With GLLB-SC, we obtain for Hf3S4Se2 in P3m1, trigonal a computed smallest direct gap of 2.162 eV.